compound	space group	case	method	net moment [μB/atom]
Sr3CdFe2O6 (strontium cadmium iron oxide)	C2/m, monoclinic	-	r²SCAN	0.63
TiFeSb (titanium iron antimonide)	-	slab model of the (110) surface, ca. 8 Å thick	GGA-PBEsol	0.31